DFT results

Within perturbation theory (r2SCAN), tetragonal Mg2Zn3SeS4 [I-4m2, No. 119] is found to have a high-frequency dielectric constant ε_∞ used in the AMSET calculation of 4.8.